{"formula": "Si: the Si(001) surface with 1 Ge, 1 P and 3 H added, structure 790b6d", "xc": "PBEsol", "energy relative to the initial configuration [eV]": -0.48}